1. Sm2NiPtO6 [P21/c]: r2SCAN+U (remark: without scattering by spins) r2SCAN+U phonon thermal conductivity in the a direction at room temperature from Boltzmann transport theory 5.47 W/mK, b-axis κL at room temperature from the phonon BTE with r2SCAN+U 6.39 W/mK, κL along c at room temperature (r2SCAN+U, phonon BTE) 5.59 W/mK, lattice thermal conductivity along the most conductive direction at room temperature (BTE, r2SCAN+U) 6.39 W/mK, orientation-averaged κph at room temperature with all elements monoisotopic (Boltzmann transport, r2SCAN with a Hubbard U correction) 5.97 W/mK
2. MoTaCa2O6 [P2_1/m]: r2SCAN+U (remark: without scattering by spins) r2SCAN+U phonon thermal conductivity in the a direction at room temperature from Boltzmann transport theory 5.29 W/mK, b-axis κL at room temperature from the phonon BTE with r2SCAN+U 5.60 W/mK, κL along c at room temperature (r2SCAN+U, phonon BTE) 5.26 W/mK, lattice thermal conductivity along the most conductive direction at room temperature (BTE, r2SCAN+U) 5.60 W/mK, orientation-averaged κph at room temperature with all elements monoisotopic (Boltzmann transport, r2SCAN with a Hubbard U correction) 5.41 W/mK
3. Cu2FeO2(BO3) [P21/c]: r2SCAN+U (remark: without scattering by spins) r2SCAN+U phonon thermal conductivity in the a direction at room temperature from Boltzmann transport theory 8.45 W/mK, b-axis κL at room temperature from the phonon BTE with r2SCAN+U 4.52 W/mK, κL along c at room temperature (r2SCAN+U, phonon BTE) 4.86 W/mK, lattice thermal conductivity along the most conductive direction at room temperature (BTE, r2SCAN+U) 9.32 W/mK, orientation-averaged κph at room temperature with all elements monoisotopic (Boltzmann transport, r2SCAN with a Hubbard U correction) 6.14 W/mK
4. Ca2CuP2O8 [P-1]: r2SCAN+U (remark: without scattering by spins) r2SCAN+U phonon thermal conductivity in the a direction at room temperature from Boltzmann transport theory 1.50 W/mK, b-axis κL at room temperature from the phonon BTE with r2SCAN+U 1.91 W/mK, κL along c at room temperature (r2SCAN+U, phonon BTE) 1.30 W/mK, lattice thermal conductivity along the most conductive direction at room temperature (BTE, r2SCAN+U) 1.95 W/mK, orientation-averaged κph at room temperature with all elements monoisotopic (Boltzmann transport, r2SCAN with a Hubbard U correction) 1.60 W/mK